Calculated properties

Crystal  Space group  Case  experimental value  Theory  Result
LuTiO3F  C2/m  no spin  -  DFT-r2SCAN  density 6.13 g/cm³; cohesive energy 6.78 eV/atom
Cu2SiTe3  Imm2  -  Cu2SiTe3 (cubic): density 5.47 g/cm³ (possibly tetragonal)  DFT-r2SCAN  density 5.72 g/cm³; energy above competing phases 25 meV/atom; cohesive energy 3.32 eV/atom; states at Fermi level 0.12 per eV per atom
rhombohedral Y$_{2}$Th  R$\bar{3}$m  -  -  the Boltzmann equation for a metal (r²SCAN, scaled by Ziman's formula, with PBEsol's spin-orbit correction)  phonon-limited resistivity at 77 K by Ziman's formula in r2SCAN, with any correction for spin-orbit coupling 8.70 μΩ cm
beta-germanium telluride  -  -  -  DFT-HSE06  magnetic moment 0.00 μB per atom
(110) fluorite-type radium fluoride surface  -  -  -  r²SCAN+rVV10  surface energy 0.51 J/m²
monoclinic SrCa$_{3}$Hf$_{4}$O$_{12}$  Pm  -  -  r²SCANh  volume 12.9 Å³ per atom
(01$\bar{1}$2) trigonal Ca$_{2}$ScO$_{3}$ surface  P$\bar{3}$m1  -  -  r²SCAN+rVV10  work function 3.04 eV
Cs4P2Se9  C2/c  -  -  DFT-r2SCAN  bulk modulus 11 GPa